First-principles data

compound & space group & theory & remark & lowest zone-centre optic mode frequency (negative when imaginary) [cm⁻¹] \\
\hline
hexagonal Sr₂NiCuP₂ & P-6m2, no. 187 & DFT (PBEsol) & - & 95.38 \\
orthorhombic Zr₂Sn & Pnma, no. 62 & MACE-MPA-0 (machine-learned potential) & - & 48.55 \\
rhombohedral IrCo₂Al₄ & R-3m, no. 166 & PET-OMat-S (machine-learned potential) & - & 147.9 \\
Sr2Cu3Al6 & P-62m & DFT (PBEsol) & - & 97.97 \\
trigonal Ba₂Rh & P-3m1, no. 164 & PET-OMAD-S (machine-learned potential) & - & 60.01 \\
tetragonal Ca₃Pd₂Ag & P4/mmm, no. 123 & PET-OMat-S (machine-learned potential) & - & 59.32 \\
monoclinic Ba₂Zr₃O₈ & C2/m, no. 12 & DFT (PBEsol) & - & 94.40 \\
hexagonal CrNi₅ & P-62m, no. 189 & r2SCAN meta-GGA & doubtful & 137.1 \\